the (100) surface of tetragonal (P42/nmc) ZrO2, indexed on the primitive cell, with water at a chemical potential of -1.0 eV from a free molecule's energy at 0 K, lowest termination found; r2SCAN+rVV10 (remark: not checked against measurements); water coverage: 8.0 H2O per nm²
(101) surface of non-polar orthorhombic (Pbcn) HfO2, with water at a chemical potential of -1.5 eV from a free molecule's energy at 0 K, lowest termination found; r2SCAN+rVV10 (remark: not checked against measurements); water coverage: 7.4 H2O per nm²